Computed values

Q: What does r2SCAN+rVV10 give for a Zr atom (in C5H5Zr; bonded to 5 C, and to 3 O of the surface) of the adsorbed product of the step O-H* + (O)2Zr(C5H5)(NMe2)* → (O)3Zr(C5H5)* + HNMe2 (earlier: ZrCp(NMe2)3 binds at O-H and loses NMe2 as HNMe2, then the grafted group loses NMe2 as HNMe2 to another O-H) on amorphous SiO$_{2}$ bearing 4.1 OH groups per square nanometer (coverage 0.69 per nm²) (remark: one small patch, and a learned potential made the glass; the surface is metastable, as it has a lower form; the product may have lower forms)?
A: The distance from Zr to its nearest bonded C neighbour is 2.51 Å, the largest bonded Zr–C distance is 2.53 Å, the closest Zr–O contact distance to the surface is 2.00 Å, the longest Zr–O(surf) bond length is 2.03 Å and the height z (z = 0 at the top heavy atom of the adsorbate-free surface) is 0.0 Å.